Computed values

According to LAK on r²SCAN geometries, InGaZnO4 (R3m) with Ti on 11.1% of the Zn sites (1.4×10²¹ cm⁻³) (crystal with Ga and Zn in separate layers, periodic array of neutral dopants, at the undoped r2SCAN lattice, no spin-orbit coupling) (remark: the same calculation in HSE06 missed its lab check) has a theoretical energy gap change due to doping, between the band edges of host character of 0.192 eV.
At the TASK on r²SCAN geometries level, Bi-doped InP (F-43m, 6.1×10²⁰ cm⁻³, 3.12% of P sites substituted) (ordered neutral dopants, r2SCAN+rVV10 lattice parameters of the pristine host, spin-orbit coupling neglected) (remark: the same calculation in HSE06 missed its lab check) shows a theoretical energy gap change due to doping, between the band edges of host character of -0.130 eV.
At the r2SCAN level, zinc-blende SiC (3C, F-43m) containing 7.6×10²⁰ As atoms/cm³ in place of 1.56% of the C atoms (regularly spaced neutral dopants, constrained to the pristine r2SCAN cell, no SO coupling) (remark: the same calculation in HSE06 missed its lab check) shows a theoretical energy gap change due to doping, between the band edges of host character of -0.086 eV.
According to LAK on r²SCAN geometries, InP (F-43m) with Cd on 3.7% of the In sites (7.3×10²⁰ cm⁻³) (periodic array of neutral dopants, at the undoped r2SCAN+rVV10 lattice, no spin-orbit coupling) (remark: the same calculation in HSE06 missed its lab check) has a theoretical energy gap change due to doping, between the band edges of host character of -0.044 eV.
At the TASK on r²SCAN geometries level, 3C-SiC (space group F-43m) doped with 3.0×10²¹ cm⁻³ P occupying 6.25% of the Si sites (regularly spaced neutral dopants, constrained to the pristine r2SCAN cell, no SO coupling) (remark: the same calculation in HSE06 missed its lab check) shows a theoretical energy gap change due to doping, between the band edges of host character of -0.063 eV.
At the TASK on r²SCAN geometries level, Cd-doped InP (F-43m, 6.1×10²⁰ cm⁻³, 3.12% of In sites substituted) (ordered neutral dopants, r2SCAN+rVV10 lattice parameters of the pristine host, spin-orbit coupling neglected) (remark: the same calculation in HSE06 missed its lab check) shows a theoretical energy gap change due to doping, between the band edges of host character of -0.025 eV.
At the LAK on r²SCAN+rVV10 geometries level, V-doped 2H-WS₂ (P63/mmc) with 4.17% of W sites substituted (7.7×10²⁰ cm⁻³) (layered bulk, neutral dopants in a periodic supercell, undoped r2SCAN+rVV10 lattice parameters, without SOC) (remark: the same calculation in HSE06 missed its lab check) shows a theoretical energy gap change due to doping, between the band edges of host character of -0.061 eV.
According to TASK on r²SCAN+rVV10 geometries, As-doped 2H-MoS₂ (P63/mmc) with 2.08% of S sites substituted (7.7×10²⁰ cm⁻³) (layered bulk, neutral dopants in a periodic supercell, undoped r2SCAN+rVV10 lattice parameters, without SOC) (remark: the same calculation in HSE06 missed its lab check; the band edge that is followed isn't the host's outermost in this method) has a theoretical energy gap change due to doping, between the band edges of host character of -0.074 eV.
At the r2SCAN level, InP (F-43m) with S on 3.7% of the P sites (7.3×10²⁰ cm⁻³) (periodic array of neutral dopants, at the undoped r2SCAN+rVV10 lattice, no spin-orbit coupling) (remark: the same calculation in HSE06 missed its lab check) shows a theoretical energy gap change due to doping, between the band edges of host character of -0.079 eV.
At the LAK on r²SCAN geometries level, Si (Fd-3m) with Sb on 3.12% of the Si sites (1.5×10²¹ cm⁻³) (periodic array of neutral dopants, at the undoped r2SCAN lattice, no spin-orbit coupling) (remark: the same calculation in HSE06 missed its lab check) shows a theoretical energy gap change due to doping, between the band edges of host character of -0.041 eV.
At the r2SCAN level, Si3Ge (P-4m2) with C on 2.08% of the Si sites (7.5×10²⁰ cm⁻³) (ordered alloy, periodic array of neutral dopants, site beside 4 Si, at the undoped r2SCAN lattice, site symmetry -42m, no spin-orbit coupling) (remark: the same calculation in HSE06 missed its lab check; another form is close in energy, and other methods may prefer it) shows a theoretical energy gap change due to doping, between the band edges of host character of -0.011 eV.
According to LAK on r²SCAN+rVV10 geometries, As-doped 2H-WSe₂ (P63/mmc) with 1% of Se sites substituted (3.2×10²⁰ cm⁻³) (layered bulk, neutral dopants in a periodic supercell, undoped r2SCAN+rVV10 lattice parameters, without SOC) (remark: the same calculation in HSE06 missed its lab check) has a theoretical energy gap change due to doping, between the band edges of host character of -0.031 eV.
According to HSE06 on r²SCAN geometries, 3C-SiC (space group F-43m) doped with 1.8×10²¹ cm⁻³ Te occupying 3.7% of the Si sites (non-SOC calculation, ordered array of charge-neutral dopants, undoped r2SCAN cell parameters, dopant point group -43m) (remark: this method missed its lab check; another form is close in energy, and other methods may prefer it) has a theoretical energy gap change due to doping, between the band edges of host character of -0.201 eV.
At the TASK on r²SCAN geometries level, 3C-SiC (F-43m) with Sn on 6.25% of the Si sites (3.0×10²¹ cm⁻³) (periodic array of neutral dopants, at the undoped r2SCAN lattice, no spin-orbit coupling) (remark: the same calculation in HSE06 missed its lab check) shows a theoretical energy gap change due to doping, between the band edges of host character of 0.010 eV.
At the HSE06 on r²SCAN geometries level, Sn-doped GaAs (F-43m, 8.1×10²⁰ cm⁻³, 3.7% of Ga sites substituted) (regularly spaced neutral dopants, constrained to the pristine r2SCAN cell, no SO coupling) (remark: this method missed its lab check) shows a theoretical energy gap change due to doping, between the band edges of host character of -0.087 eV.
At the r2SCAN level, Ia-3 In₂O₃ with 9.5×10²⁰ Ga atoms/cm³ occupying 3.12% of the In positions (ordered array of neutral impurities, 6 nearest-neighbor O, pure host's r2SCAN lattice, local symmetry -3, spin-orbit coupling neglected) (remark: the same calculation in HSE06 missed its lab check; another form is close in energy, and other methods may prefer it) shows a theoretical energy gap change due to doping, between the band edges of host character of -0.026 eV.